When a neutral Al monovacancy (site 1 of 3) in ordered Ga0.625Al0.375P [Pm] (32 atoms per supercell) is calculated with DSH (remark: doubtful: the run may have ended in a false, metastable or unconverged electronic or spin state), the theoretical highest occupied to lowest unoccupied eigenvalue gap is 0.000 eV, the net μ_spin per cell is 0.500 Bohr magnetons and the largest atomic spin magnetic moment is 0.224 Bohr magnetons.